First-principles data

LaAg<sub>2</sub>Sn<sub>2</sub> (I4/mmm, tetragonal) | hybrid DFT (HSE06) | density of states within about 0.2 eV of the Fermi energy: 0.217 states/eV per atom
KLuO<sub>2</sub> (P6<sub>3</sub>/mmc, hexagonal), neutral lutetium vacancy, 32-atom simulation cell, with respect to the elemental phases | DFT (PBEsol) | formation energy: 12.51 eV
YScB4 (P6/mmm), Ca substituting for Y, 1 in 9 | r²SCAN+rVV10 | density of states within about 0.4 eV of the Fermi energy: 0.280 states/eV per atom
ScTiCo<sub>2</sub> (P4/mmm, tetragonal) | PET-OMat-S (machine-learned potential) (remark: without LO-TO splitting) | ω<sub>max</sub>(Γ): 305 1/cm